Calculated properties

crystal; space group; case; functional; remark; result
Ru₃Al₅; C2/m; -; optPBE-vdW; -; DOS near E_F (about ±0.2 eV) 0.473 states/eV per atom
Sn₂Te₂Se; Cmc2₁; -; GGA-PBEsol; -; volume 29 Å^3/atom
Nb5Mo; P-3m1; -; r²SCAN+SOC; -; DOS near E_F (about ±0.2 eV) 1.212 states/eV per atom
Co4FePtNi12; P-1; -1% uniaxial strain along [100]; GGA-PBEsol; -; "a 4.257 Å; length of lattice vector b 6.563 Å; c-axis length 7.447 Å; density ρ 10.27 g/cm^3; average nearest-neighbor distance ⟨d_NN⟩ 2.429 Å; d_min(Ni–first shell) 2.416 Å"
Mg2PtAl; P63/mmc; -; GGA-PBEsol; -; bulk modulus 96 GPa
Cu₂BiScSe₄; Amm2; -; vdW-DF-cx; -; volume 24 Å^3/atom
LiAsO2; P4/nmm; -; PET-OMat-S (machine-learned potential); doubtful: it relaxed to a cell whose proportions differ from the given one's by over 8%; volume 12 Å^3/atom
Si₅C₃Ge₂; P3m1; -; PET-MAD-S 1.6 (machine-learned potential); -; lowest optical phonon frequency at Γ (imaginary shown as negative) 73.48 cm⁻¹
Na3Cu3P2S8; P1; -; HSE; -; volume 21 Å^3/atom
C8H20AuF6N4P; C2/m; at 2 GPa; HSE06+D3; doubtful; m_h* (harmonic average over directions) 3.007 m_0
La₂Ni₃MnSi₄; P-4m2; on the lattice of La2Ni3MnGe4; MS-B86bl; doubtful; degree of spin polarisation around E_F 4.29 %
In₅AlP₃Sb₃; Amm2; -; HSE03; -; calculated bandgap energy 0.0 eV
CsHg₂InTe₄; I222; -; r²SCAN; -; volume 42 Å^3/atom
LaYSbBi; R3m; -2% uniaxial strain along [11-20]; PET-MAD-S 1.6 (machine-learned potential); -; volume 33 Å^3/atom
Mg₄Nb₂Se₉; P6₃/m; -; GGA-PBEsol; -; volume 23 Å^3/atom
ordered Mg₀.₅Hg₀.₅MnTe₂; R3m; -; HLE17; not the ground state; magnetic moment 1.2 μ_B/atom
ordered HfSSe₀.₅Te₀.₅; Cm; Cm order with 30% unlike pairs; rVV10; -; ΔH_f -1.2 eV per atom
Rh₅Al₃; Cmmm; -; PET-MAD-S 1.6 (machine-learned potential); -; "polycrystalline shear modulus in the Voigt-Reuss-Hill approximation 76.60 GPa; Hill-averaged Young's modulus 204.3 GPa; Poisson's ratio (Voigt–Reuss–Hill average) 0.334; polycrystalline longitudinal elastic wave velocity v_l 5.803 km/s; shear sound speed (polycrystalline) 2.897 km/s; Debye characteristic temperature from elastic data 406.0 K"
AsSb₂Te₄; R-3m; -; r²SCAN+SOC; -; DOS near E_F (about ±0.2 eV) 0.482 states/eV per atom
Cs₃NbO₄; Imm2; -1.5% biaxial strain in the (001) plane; Hartree-Fock; -; calculated minimum vertical band gap 12.02 eV
Zr₄N₃; R3m; -0.8% biaxial strain in the (0001) plane; r²SCAN; doubtful: the average over energy may be far from the value at the Fermi level itself, and can even change the other way; DOS near E_F (about ±0.2 eV) 0.635 states/eV per atom
Ti₆C; P-31m; -; SOGGA; -; DOS near E_F (about ±0.2 eV) 0.943 states/eV per atom
Sn₆CuTe₂; P-62m; -; r²SCAN; -; "density ρ 6.917 g/cm^3; average nearest-neighbor distance ⟨d_NN⟩ 2.970 Å; a 8.316 Å; c-axis length 4.133 Å; average Sn-site bond length (first coordination sphere) 3.389 Å"
ordered Cd₀.₂₅Zn₀.₇₅S₀.₅Se₀.₅; Pmm2; -; HSE12s; -; conduction-band effective mass 0.16 m_0
Ga₅InN₆; Pmm2; -; GGA-PBEsol; -; volume 12 Å^3/atom
In₃Bi₆SbAs₂; C2/m; -; LDA; -; DOS near E_F (about ±0.4 eV) 0.559 states/eV per atom
Zr2TiS2Se4; P3m1; -; rev-vdW-DF2; -; volume 23 Å^3/atom
LuRu₂BP; Cmcm; -; HSE; -; volume 14 Å^3/atom
TlCu₂InCl₆; R-3; -2.25% uniaxial strain along [11-20], other dimensions held; HSE; -; "calculated minimum vertical band gap 2.939 eV; E_strained − E_unstrained 2.010 meV atom⁻¹; uniaxial tensile stress (negative in compression) -0.822 GPa"
ordered BiSbS₀.₅Te₂.₅; R3m; +2% uniaxial strain along [11-20]; LDA; -; conduction-band effective mass 0.19 m_0
Ba₃SnF₂; Cmcm; at 1 GPa; optPBE-vdW; -; "optical absorption threshold at 10 per micron 1.054 eV; reflectance R at λ = 589 nm 42.90 %; real part of the complex refractive index at 589 nm 2.534; optical extinction coefficient at a wavelength of 589 nm 2.294; real part of the complex refractive index at 193 nm 0.793; optical extinction coefficient at a wavelength of 193 nm 0.605"
Ti₄O₅; I4/m; -; GFN1-xTB (tight binding); -; DOS near E_F (about ±0.2 eV) 2.207 states/eV per atom